## amorphous indium-gallium oxide (2:1 In:Ga), O atom (of those within 4 Å) whose 1s level changes most at interstitial H (charge -1)
r2SCAN ΔSCF results
remark: not checked against measurements; a learned potential made the glass; some sites aren't minima in HSE06; some sites include a lasting rearrangement of the glass; most sites probably have a lower form
scatter (1σ) of the core-level O 1s binding-energy shift (over 32 sites): 0.37 eV

## 4H-SiC in P63mc, Mg on Si's site next to interstitial C, 4H polytype, charge +1, Cs symmetry, local vibrational mode: the 2nd highest of 8
RPBE at r2SCAN's lattice results
remark: may lie within the host's longitudinal optical band
harmonic wavenumber: 976 cm-1

## triply Si-backbonded Si dangling-bond defect with additional H close to where HfSiO<sub>4</sub> meets the (001) face of silicon, 0.7 Å deep in Si, interface 1, top HfSiO<sub>4</sub>/Si(001) interface
HISS results
remark: one site in one model; shallow levels aren't counted; a lower structure may be missing
stable charge across the gap of Si: 0.00 e

## TiSi in Pnma, interstitial S, most stable site, S next to 4 Ti and 4 Si
r²SCAN results
vibrational energy ħω of S in the fixed host (lowest of three modes): 37 meV
vibrational energy ħω of S in the fixed host (middle of three modes): 43 meV
vibrational energy ħω of S in the fixed host (highest of three modes): 54 meV

## MgF<sub>2</sub> (110) surface, ligand transfer F* + SiBr4 → Br* + SiFBr3, which hands Br to a top Mg atom (originally bonded to 5 F), cell area 1.58 nm²
RPBE//r2SCAN+rVV10 results
remark: not checked against measurements; the ligand ends on another atom
reaction energy (from the most strongly bound state found to the separated products): 0.00 eV

## zinc-blende GaSb in F-43m, Ga on Sb's site next to a vacancy of Sb, charge -1, atom: Ga with 4 Ga at 2.41 to 2.47 Å, part of the defect
HSE06 ΔSCF on r2SCAN geometries results
remark: such values missed their lab check, which had only other elements; one k-point can split like atoms by about 0.3 eV
core-level Ga 2p binding-energy shift (relative to the perfect crystal): -1.38 eV

## rutile tin dioxide in P4<sub>2</sub>/mnm, #136, substitutional Ir impurity at the Sn site, charge +2, spin 1/2, about D2h symmetry, nucleus: Ir with 6 O at 1.87 to 1.95 Å, part of the defect and with the most spin
DD-PBE0 on HSE06 geometries results
remark: transition-metal guests' couplings missed their lab check; the orbital term is left out, and may be large; the isotropic part lacks core polarization
axial ¹⁹³Ir hyperfine coupling b (A∥ = a + 2b): -19.1 MHz

## amorphous indium-zinc oxide (1:2 In:Zn), O atom (neighbours In at 2.04 Å (which has 5 O), Zn at 2.07 Å (5 O), In at 2.09 Å (6 O)), no defects, quench #1, broadening = 1 eV, energy calibrated to expt. ZnO peak
r2SCAN with a full core hole results
remark: not checked against measurements; a learned potential made the glass
peak cross-section of the O K-edge absorption (1st of 3 peaks): 0.78 Mb
peak cross-section of the O K-edge absorption (2nd of 3 peaks): 0.72 Mb
peak cross-section of the O K-edge absorption (3rd of 3 peaks): 0.56 Mb

## β-Ga2O3 in C2/m, Zr on Ga's site next to interstitial O, charge +1, on the Ga site with 6 O at 1.94 to 2.07 Å and the O site with 3 Ga at 1.84 to 1.94 Å, atom: Zr with 7 O at 2.04 to 2.21 Å, part of the defect
PBEsol ΔSCF on r2SCAN geometries results
remark: such values missed their lab check, which had only other elements
core-level Zr 3d binding-energy shift (relative to Zr on Ga's site at charge +1): -0.10 eV

## 2% biaxially compressed free-standing ML 2H-MoS<sub>2</sub> containing one F_S defect
HSE06 results
remark: the spin is unsure; such sites, shapes and spins missed their lab check
net spin moment (charge -1): 0.0 μB

## gas-phase abstraction Ti(N(CH3)2)2Cl2 + H → Ti(CH3NCH2)(N(CH3)2)Cl2 + H2
ωB97X-D3(BJ) results
reaction entropy at 298 K and 1 bar: 24.8 J/(mol K)
zero-point contribution to the reaction enthalpy: -4.8 kJ/mol

## non-crystalline Mo<sub>72</sub>Si<sub>18</sub>O<sub>10</sub>, prepared by the melt-quenching technique
PBEsol results
remark: a learned potential made the glass
typical distance from O to the nearest O: 2.57 Å
typical distance from O to the nearest Si: 3.18 Å
typical distance from O to the nearest Mo: 2.03 Å
typical distance from Si to the nearest Si: 3.10 Å
typical distance from Si to the nearest Mo: 2.46 Å
typical distance from Mo to the nearest Mo: 2.57 Å

## reaction Ti(N(CH3)2)2Cl2* → Ti(CH3NCH2)(N(CH3)2)Cl2* + H* on Al-terminated γ-TiAl(110) precovered with 7.3 Cl per nm², A = 1.37 nm²
r2SCAN+rVV10//rev-vdW-DF2 results
remark: the same calculation in rev-vdW-DF2 missed its lab check on clean surfaces' barriers; the layer has a lower arrangement that the search missed; the barrier may be too high, as the path starts above the reactants' lowest state; the surface itself rearranges; counts from the reactant's rearranged layer; the top may be too high, as its layer is in a higher form than the reactant's; the search may have missed a lower arrangement of the layer; may include a further rebuilding of the surface; the layer is metastable; the barrier may be too low, as DFT didn't follow the whole path; the slab's lower magnetic state isn't used; it binds differently on the clean surface
energy of the transition state less that on the clean surface, both relative to the gas: 1.00 eV

## low-density amorphous InGaZnO<sub>4</sub> (5.24 g/cm³), O atom (neighbours Zn at 1.84 Å (which has 3 O), Ga at 1.85 Å (4 O), Zn at 1.89 Å (3 O); 2.8 Å from the defect) at an O vacancy (charge +2; the missing O was bonded to 1 In and 3 Zn; nearest metals In at 2.2 Å, Zn at 2.3 Å, Zn at 2.4 Å, Zn at 2.5 Å and Ga at 3.6 Å)
r2SCAN with a full core hole results
remark: such values missed their lab check; a learned potential made the glass; includes a lasting rearrangement of the glass
shift of the onset of the O K-edge absorption (relative to the same atom without the defect): -0.01 eV
shift of the centroid of the O K-edge absorption (relative to the same atom without the defect): 0.10 eV

## gas-phase ligand exchange MoH2(EtCp)2 + AlH3 → MoH3(EtCp) + AlH2(EtCp)
ωB97X-D3(BJ) results
Al-C distance (new bond in the second product): 2.22 Å
Al-C Mayer bond order (new bond in the second product): 1.87
Hirshfeld charge on the Al in the second product: 0.39 e

## gaseous CrO2(OH)(OtBu), name: (tert-butoxo)(hydroxo)dioxochromium
ωB97M-V//ωB97X-D3(BJ) results
remark: not checked against measurements; the double hybrid and the other functionals disagree
vertical ionization energy: 10.54 eV
vertical electron affinity: 2.07 eV
adiabatic electron affinity: 2.92 eV
anion vertical detachment energy: 3.86 eV